Calculated properties

When HCOOH* → CHOH* + O* on Ir(111) precovered with 2.9 CH2CHCH2/nm² (supercell area of 1.03 nm²) is calculated with harmonic transition-state theory on RPBE//rev-vdW-DF2 (remark: the reactant is unbound in this method, so this means little), the log10 of the forward rate constant in s⁻¹ (200 °C) is -2.0, the log10 of the forward rate constant in s⁻¹ (300 °C) is 0.4 and the log10 of the forward rate constant in s⁻¹ (400 °C) is 2.1.

We ran harmonic transition-state theory on RPBE//rev-vdW-DF2 on the bond-breaking step MoO2F2* → MoO2F* + F* on zinc-precovered molybdenum (110), 14.3 Zn nm⁻² (supercell area of 1.12 nm²) (remark: may be too fast, as any rise to the separated fragments isn't counted) and found that its log10 of the forward rate constant in s⁻¹ (200 °C) is 8.4, its log10 of the forward rate constant in s⁻¹ (300 °C) is 9.3, its log10 of the forward rate constant in s⁻¹ (400 °C) is 10.0 and its log10 of the reaction probability per collision from the gas (300 °C) is -8.8.